Computed values

Within r2SCAN+rVV10, the reaction Ti-O + HBr → Ti-Br + H-O of one molecule with one Ti-O bond in a-TiO2 (reacted configuration for one typical 1.74 Å bond, starting first shell of attacked Ti: 6 O, of departing O: 2 Ti, starting angle at O 165°) (remark: a learned potential made the glass; other bonds change too; the molecule splits at another bond first; the attacked bond doesn't fully break) is found to have a d(Ti–O) between the attacked and leaving atoms of 1.95 angstrom, a Ti–Br_mol distance at the attacked Ti of 2.55 angstrom, a distance between the attacking molecule's bromine and the transferring hydrogen of 2.71 angstrom and a distance between the leaving O and the transferred H of 0.99 angstrom.